Q: What does r2SCAN ΔSCF on r2SCAN+rVV10 geometries give for a surface Al atom (bonded to 3 O, and to N of the adsorbate; 0.3 Å above the adsorbate-free surface's top heavy atom) beside intact adsorbed NMe3 on clean α-Al2O3(0001) surface (θ = 0.73 nm⁻²) (remark: its calibration, in a metal, may not carry over)?
A: The core-level Al 2p3/2 binding energy (from the vacuum level of the adsorbate-free surface, calibrated to one measured line) is 78.12 eV.